Simulation summary

m-HfO₂, Ti at an interstitial site (Tiᵢ), net spin moment: 1 μB for charge -1, 0 μB for charge -2; HSE06 (remark: the host also self-traps holes; such values missed their lab check); emission width at 0 K (hole capture at charge -2): 0.41 eV